First-principles data

compound; space group; method; ΔHf [eV atom⁻¹]
Er2Pt2Sn; P4/mbm; GGA-PBE; -1.14